Calculations on CoCu3C6N6 (P-31m) (on the lattice of CoAg3C6N6) with revTPSS yield a harmonic mean of the directional hole effective masses of 1.992 m0.
With WC, we obtain for Ag3CuAl4Te8 (P-4) a harmonic mean of the directional hole effective masses of 0.272 m0.